Calculated properties

With PBEsol, we obtain for a V2CP MAX phase(11-20) slab in P63/mmc, hexagonal (7.6 Å thick film) a N(E) within ~0.2 eV of E_F of 0.842 states/eV per atom. With r²SCAN+D3(BJ), we obtain for a monoclinic ordered NbAs1.5P0.5(010) slab in Cm, monoclinic (10.0 Å thick film) a computed energy gap of 0.00 eV.